Computed values

OFR2 run on Zn6S2SeTe3 (P3m1, #156) finished: calculated band gap = 0.50 eV
OFR2 run on ordered SrZn2Ge0.5Si1.5 (P-4m2, #115) finished: density of states within about 0.2 eV of the Fermi level = 0.194 states/eV per atom
PBEsol run on CrPt6Bi (P4/mmm) finished: volume = 15.9 Å³/atom
HSE06 run on HfTa2W8 (C2/m, #12), uniaxial [001] strain of +1.5% finished: calculated band gap = 0.00 eV
rev-vdW-DF2 run on LaBi (Pm-3m) finished: density of states within about 0.2 eV of the Fermi level = 0.969 states/eV per atom, mean Fermi velocity = 3.388 10⁵ m/s
rev-vdW-DF2 run on Hf2PtS4Se2 (Cm, #8) (remark: doubtful) finished: mean electron effective mass = 1.12 m_e
PBEsol run on Pb5Hg2Se2Te5 (R3m, #160) finished: formation energy = -0.29 eV/atom
vdW-DF-cx run on SrBi2S4 (R-3m, #166) finished: calculated band gap = 1.04 eV
r²SCAN run on Y6As2P3Te (C2/m), on the lattice of La6As2P3Te finished: elastic Debye temperature = 300.7 K
PBEsol run on Y2Hf2Ir3 (R-3m) finished: volume = 20.4 Å³/atom
BEEF-vdW run on Cs2SrClI3 (Immm, #71) finished: volume = 53.5 Å³/atom
QSGW run on LiTaSe3 (R3c, #161) finished: calculated band gap = 1.19 eV